Calculated properties

Calculations on TaTi₃O₈ (space group P2) with r2SCAN yield a net moment of 0.00 μB/atom.

With r²SCAN+U, we obtain for monoclinic double perovskite FeCoLa₂O₆ a net moment of 0.50 μB/atom.

With r²SCAN+rVV10, we obtain for PdIrBa₄ (space group C2/c) a net moment of 0.00 μB/atom.

With r2SCAN, we obtain for GaCoRh₂ (space group Fm3̄m) a net moment of 0.78 μB/atom.

Calculations on Ta₂ScS₄ (space group Imm2) with r2SCAN yield a net moment of 0.00 μB/atom.

With r²SCAN+rVV10, we obtain for CsY10C4I18 (space group P-1) a net moment of 0.00 μB/atom.

With r2SCAN, we obtain for Rb5Re2N6 (space group C2/c) a net moment of 0.00 μB/atom.

Calculations on Ca5SbP2 (space group I4/mcm) with r²SCAN+rVV10 yield a net moment of 0.00 μB/atom.

With r2SCAN, we obtain for Pd₇Ni (space group Fm3̄m) a net moment of 0.43 μB/atom.

With r²SCAN+rVV10, we obtain for PuNCl (space group R3̄m) a net moment of 1.33 μB/atom.

Calculations on CaLa2Ru (space group C2/m) with r2SCAN yield a net moment of 0.01 μB/atom.

With r2SCAN, we obtain for Zr4PtSi (space group P4/mcc) a net moment of 0.00 μB/atom.